SnSi3C4 (space group P3m1, trigonal) | PBEsol+D3(BJ) | calculated lowest direct bandgap: 2.485 eV